Crystal, Symmetry, System, Functional, Linear expansion coefficient α at room temperature from MD with a DFT-corrected force field [ppm/°C]
Ni2CoP2O8, P21, -, "PET-OMat corrected by r2SCAN+U, by classical dynamics at 300 K", 10.9
GaBa3O5, I4/mcm, -, "PET-OMat corrected by r2SCAN, by classical dynamics at 300 K", 22.6
MnPd3O8, P2/m, temperature: 1200, "PET-OMat corrected by r2SCAN, by classical dynamics at 300 K", 10.0
6H-TcBaO3, -, -, "PET-OMat corrected by r2SCAN, by classical dynamics at 300 K", 10.8